{"compound": "BaIn2O4", "space_group": "P21/m", "system": "(100)-plane biaxial strain: +1.6%, cell clamped out of plane", "method": "GGA-PBEsol", "energy relative to the unstrained structure [meV/atom]": 5.281, "average in-plane normal stress (+ tensile, − compressive) [GPa]": 3.603}
{"compound": "L12 PdCu3", "space_group": "Pm-3m", "system": "under uniaxial strain of +2% in the [001] direction", "method": "PET-OMAD-S (machine-learned potential)", "energy relative to the unstrained structure [meV/atom]": 1.344, "σ (uniaxial, tension positive) [GPa]": 1.829}
{"compound": "Ge3Si3C2", "space_group": "Pmm2", "system": "-2.4% uniaxial strain along [001]", "method": "CHGNet 0.3.0 (machine-learned potential)", "remark": "doubtful: it relaxed to a cell whose proportions differ from the given one's by over 8%", "energy relative to the unstrained structure [meV/atom]": 2.254, "σ (uniaxial, tension positive) [GPa]": -1.773}
{"compound": "GdYP2", "space_group": "R-3m", "system": "+2.4% (0001) biaxial strain", "method": "PET-OMat-S (machine-learned potential)", "energy relative to the unstrained structure [meV/atom]": 11.50, "average in-plane normal stress (+ tensile, − compressive) [GPa]": 3.244}
{"compound": "In3Ga4AlAs8", "space_group": "Pm", "system": "+2% (010) biaxial strain", "method": "OFR2", "energy relative to the unstrained structure [meV/atom]": 6.918, "average in-plane normal stress (+ tensile, − compressive) [GPa]": 2.492}
{"compound": "ZrTiO4", "space_group": "P-421m", "system": "+1% uniaxial strain along [001]", "method": "PET-OMat-S (machine-learned potential)", "energy relative to the unstrained structure [meV/atom]": 1.242, "σ (uniaxial, tension positive) [GPa]": 3.382}
{"compound": "Cs2RbTl3I6", "space_group": "C2/m", "system": "-2.4% (001) biaxial strain", "method": "r²SCAN", "energy relative to the unstrained structure [meV/atom]": 2.219, "average in-plane normal stress (+ tensile, − compressive) [GPa]": -0.293}
{"compound": "CaCuZn2Se4", "space_group": "I-42m", "system": "under uniaxial strain of -1.2% in the [110] direction", "method": "PET-MAD-S 1.6 (machine-learned potential)", "energy relative to the unstrained structure [meV/atom]": 0.363, "σ (uniaxial, tension positive) [GPa]": -0.385}
{"compound": "monoclinic ZrO2", "system": "+6.75% shear deformation between [100] and [010]", "method": "r²SCAN", "energy relative to the unstrained structure [meV/atom]": 21.92, "shear stress component [GPa]": 8.690}
{"compound": "C12H16CdN2S8", "space_group": "C2/m", "system": "-1.6% (010) biaxial strain", "method": "r2SCAN+rVV10", "energy relative to the unstrained structure [meV/atom]": 0.707, "average in-plane normal stress (+ tensile, − compressive) [GPa]": -0.493}
{"compound": "pyrite-type PbO2", "system": "under uniaxial strain of +3% in the [111] direction", "method": "GAM", "energy relative to the unstrained structure [meV/atom]": 5.451, "σ (uniaxial, tension positive) [GPa]": 4.429}
{"compound": "Zr2TiPd2Ni2As4", "space_group": "Pm", "system": "-1.5% biaxial strain in the (001) plane", "method": "GGA-PBEsol", "energy relative to the unstrained structure [meV/atom]": 5.983, "average in-plane normal stress (+ tensile, − compressive) [GPa]": -3.951}